Fe5Ga2Si (I4/mmm), (112) surface by DFT (r2SCAN) => γ_surf 1.69 J m⁻²
KSrCeSbO6 (100) surface (#216) by DFT (r2SCAN) (remark: may be polar) => γ_surf 1.12 J m⁻²
BaSrYNbO6 (210) surface (#216) by DFT (r2SCAN) => γ_surf 1.24 J m⁻²
Gd3Ni6Ga2 (211) surface (#229) by DFT (r2SCAN) => γ_surf 1.60 J m⁻²
Co2RhS4 (121) surface (#74) by DFT (r2SCAN) => γ_surf 1.11 J m⁻²
Ti10Ga3Sb3 (135) surface (#42) by DFT (r2SCAN) => γ_surf 1.72 J m⁻²
Pr2Sm3Sn4 (P21/c), (30-2) surface by DFT (r2SCAN) => γ_surf 1.00 J m⁻²
FePd6Bi (111) surface (#225) by DFT (r2SCAN) => γ_surf 1.24 J m⁻²
HfVW (103) surface (#74) by DFT (r2SCAN) => γ_surf 2.68 J m⁻²
anti-K2NiF4-type Ba4Sb2O (103) surface by r2SCAN+rVV10 => γ_surf 0.65 J m⁻²
Ti6AuGa5 (101) surface (#71) by DFT (r2SCAN) => γ_surf 1.79 J m⁻²
Y2MgSe4 (Fd-3m), (310) surface by DFT (r2SCAN) => γ_surf 0.65 J m⁻²